DFT results

With DFT-PBEsol, we obtain for a neutral interstitial H atom in CoNiSi4 [Pmmn, #59] (pure-element reservoirs, 24-atom supercell) an E_form of 0.90 eV.
With DFT-HSE06, we obtain for a neutral La vacancy (site 4 of 5) in La12Y3In [P4/mmm] (32-atom cell, from the pure elements) (remark: doubtful: it includes the strain energy of another functional's geometry) an E_form of 1.62 eV.
With DFT-PBEsol, we obtain for a neutral Ga vacancy (site 3 of 4) in Ga8NAs7 [R3, #146] (pure-element reservoirs, 32-atom supercell) an E_form of 1.52 eV.
Calculations on a neutral C vacancy (site 1 of 2) in TaNb2CN2 [P3m1, #156] (pure-element reservoirs, 48-atom supercell) with PET-OMat-S (machine-learned potential) yield an E_form of 1.06 eV.
Calculations on a neutral Ca vacancy (8-fold site) in Ca3Ga3Si [P-1, #2] (pure-element reservoirs, 28-atom supercell) with PET-OMat-S (machine-learned potential) yield an E_form of 2.04 eV.
Calculations on a neutral Au vacancy in Ni4AuGa3 [P4/mmm] (32-atom cell, from the pure elements) with DFT (LDA) (remark: doubtful: it includes the strain energy of another functional's geometry) yield an E_form of 1.71 eV.
With r2SCAN+D3(BJ)-ATM, we obtain for a neutral interstitial C atom in HfZr12Zn3 [P4/mmm, #123] (pure-element reservoirs, 32-atom supercell) an E_form of -1.54 eV.
Calculations on a neutral Zr vacancy (site 2 of 2) in CaZr3N4 [P63/mmc, #194] (pure-element reservoirs, 48-atom supercell) with DFT-PBEsol yield an E_form of 5.27 eV.
With DFT-HSE06, we obtain for a neutral interstitial Cu atom in InGa5Al2N8 [P3m1, #156] (pure-element reservoirs, 48-atom supercell) (remark: doubtful: it includes the strain energy of another functional's geometry) an E_form of 4.56 eV.
With DFT-HSE06, we obtain for a neutral Al-on-W antisite in Al2MnWO8 [Cmmm] (48-atom cell, from the pure elements) (remark: doubtful: it includes the strain energy of another functional's geometry) an E_form of 4.46 eV.
With DFT-HSE06, we obtain for a neutral Br vacancy (site 1 of 3) in Li3Tl2Br5 [C2/m, #12] (pure-element reservoirs, 30-atom supercell) (remark: doubtful: it includes the strain energy of another functional's geometry) an E_form of 3.66 eV.
Calculations on a neutral Te interstitial in Cd6Se5Te [Pmm2, #25] (pure-element reservoirs, 24-atom supercell) with DFT-HSE06 (remark: doubtful: it includes the strain energy of another functional's geometry) yield an E_form of 2.15 eV.
With DFT-HSE06, we obtain for a neutral W-on-Ti antisite defect (site 3 of 4) in Ti4WAl2C3 [R3m, #160] (pure-element reservoirs, 40-atom supercell) (remark: doubtful: it includes the strain energy of another functional's geometry) an E_form of 1.15 eV.
Calculations on a neutral Cu-on-Nb antisite (14-fold site) in Nb3Ru4Cu [I4/mmm] (32-atom cell, from the pure elements) with PET-OMAD-S (machine-learned potential) yield an E_form of 0.88 eV.
Calculations on a neutral Ag vacancy (site 3 of 3) in Ag5Cu [P4/mmm, #123] (24-atom simulation cell, Cu-rich chemical potentials) with PET-OMat-S (machine-learned potential) yield an E_form of 0.86 eV.
With SCAN+rVV10, we obtain for a neutral O vacancy (site 4 of 4) in NaMoO2 [P-1] (32-atom cell, from the pure elements) (remark: doubtful: it includes the strain energy of another functional's geometry) an E_form of 5.81 eV.